Simulation summary

compound	symmetry	case	functional	D(E) averaged from about 0.2 eV below to about 0.2 eV above E_F [states/eV per atom]
Ca3Pd2As4	C2/m	(1 1 0) facet, thickness t = 8.1 Å	rMS-RPBEl	0.360
AgIn5	P4/mmm	-	r2SCAN+rVV10	0.372